crystal	space group	case	theory	remark	result
Nb6SnWS16	Pm, no. 6	-	MS-PBEl	doubtful: it includes the strain energy of another functional's geometry	E_form -0.76 eV per atom
MgNi2In4	R-3m	(10-11) surface, 11.1 Å film	r2SCAN	-	average nearest-neighbour interatomic distance 2.608 Å; film thickness t from the outermost nuclear positions 10.15 Å; closest atom–atom distance 2.542 Å
HfSn3S3Se5	P3m1, no. 156	point defect Bi_Sn (site 1 of 3), 1 out of 9	rVV10	doubtful	calculated widest band gap in the vicinity of the Fermi level 0.259 eV
Sc3ZnAl3Ge2	P31m, no. 157	point defect Si_Ge, 1 out of 6	r2SCAN	-	ΔE_sub 0.10 eV
Cs4Ca4AsPSb2	I4mm, no. 107	-	r2SCAN-L	-	electron effective mass 0.55 m_e
Ni2Cu3In5	Cm, no. 8	-	MACE-MPA-0 (machine-learned potential)	-	Voigt–Reuss–Hill shear modulus 32.64 GPa; E_VRH 87.07 GPa; highest zone-center phonon frequency of the computed cell 194.0 cm^-1; Poisson's ratio (Hill) 0.334; longitudinal acoustic velocity (polycrystalline average) 3.926 km/s; isotropic aggregate VS 1.961 km/s
ScBi2S4Br	C2/m, no. 12	point defect Te_Br, 1 out of 6	HSE06	-	a 12.68 Å; unit-cell parameter b 3.837 Å; cell parameter along the c axis 9.643 Å; average nearest-neighbor distance at the 14-coordinate dopant site 3.732 Å; relative change in mean atomic volume 0.433 %
IrNi3	P4/mmm, no. 123	(1 1 0) facet, 7.3 Å thin film	HSE06	doubtful: the cells may be in different spin or electronic states, so their differences needn't come from the stated change	magnetic moment per atom 0.96 μ_B/atom